DFT results

[PW91] rhombohedral CoAl4 (#166), (10-11) surface, 7.3 Å film: vacuum work function = 4.1 eV